CdMg2O6Zn3 (Cm) by GGA-PBE → computed E_g 1.10 eV
bismuth telluride (R-3m), 2D sheet, 2 monolayers by r2SCAN+D4 → computed minimum direct energy gap 0.769 eV [observed: bulk Bi2Te3 (R-3m): smallest direct gap 0.18 eV]
AlBN2, (11-20)-cut slab, roughly 9 angstroms thick, using the ordered phase's crystallographic axes by GGA-PBEsol → ionization potential 5.18 eV
Pb2SSe (R-3m), Bi substituting for Pb, under +1.5% of biaxial strain in the (0001) plane ({111} on the underlying cubic axes), 1 in 14 by GGA-PBE (remark: doubtful: it includes the strain energy of another functional's geometry) → substitutional energy 0.49 eV
Al4O8Sn (C2/m), nitrogen dopant on an oxygen site (next to 4 Al), 1/24 substitution by GGA-PBEsol → total spin moment m_s of the cell 1 μB, maximum atom-resolved spin moment 0.439 μB
diamond-cubic Ge (Fd-3m), (111) surface, 13.3 Å film, hydrogen-capped by SevenNet-l3i5 (machine-learned potential) → surface formation energy with respect to the bulk and H2 molecules 0.347 J m⁻²
Ag4CdO4Sr (C2), neutral silver-site vacancy (site 2 of 2), 30-atom supercell, referenced to the pure elements by r²SCAN (remark: doubtful: it includes the strain energy of another functional's geometry) → ΔE_f 1.23 eV
AlInPt (I-4m2), neutral platinum antisite on the indium site, biaxial ε_∥ = +3.6% on (001), 24 atoms/cell by GGA-PBEsol → average outward breathing displacement of the defect's nearest neighbours -0.065 Å, maximum atomic displacement in the host lattice 0.139 Å
AlGaIn2O6 (Cm) by r2SCAN+rVV10 (remark: doubtful: it includes the strain energy of another functional's geometry) → mixing enthalpy with respect to C2/m InAlO3 and C2/m InGaO3 4.79 meV atom⁻¹
Mn2NiO3 (P-3m1), (10-10) slab, t_film = 8.0 Å by GGA-PBE (remark: doubtful) → computed E_g 0.00 eV
α-lithium aluminate, +1% in-plane biaxial strain, (0001)-oriented (pseudocubic {111}) by B3LYP → computed largest gap near E_F 8.523 eV, computed occupied-unoccupied gap 8.523 eV
Ni2Si2Y (I4/mmm), (100) slab, t_film = 6.0 Å by LDA → density of states within about 0.2 eV of the Fermi energy 0.624 states/eV per atom
thallium bismuth sulfide (R-3m), neutral bismuth antisite on the thallium site, 28-atom supercell at +1.5% equibiaxial strain parallel to (0001), pure elements as reservoirs by GGA-PBE → ΔE_f 1.05 eV
Al2GaInO6 (Cm) by MACE-MPA-0 (machine-learned potential) → atomic volume 11.0 Å3/atom
AsW (P63mc), (10-10) slab, t_film = 7.9 Å by GGA-PBE → surface energy γ -0.11 J m⁻²
ClGePSn (Pmn21), 2D sheet, 1L by PBE+D2 → conduction band minimum below the vacuum level 4.46 eV